Calculated properties

underdense amorphous InGaZnO$_4$ of density 4.75 g/cm³, Zn atom (bonded to 4 O and 1 H; to 4 O without the defect; 2.15 Å from the defect) at an O vacancy holding one H (charge -1; as H on metal; the missing O was bonded to 3 In; nearest metals In at 1.6 Å, In at 1.9 Å, In at 2.1 Å, Zn at 3.0 Å and Zn at 3.3 Å) by HSE06 on r2SCAN geometries (remark: such values missed their lab check; a learned potential made the glass; it may ionize in a larger cell; metals trap two of the electrons, and in HSE06 such forms are almost never as stable as charge +1) → ⁶⁷Zn NMR quadrupolar coupling parameter C_Q -18.7 MHz